Computed values

| Compound | Space group | Theory | V/N [A^3/atom] |
|---|---|---|---|
| HfTi2NiSi4 | Pm, monoclinic | PET-OMat-S (machine-learned potential) | 15 |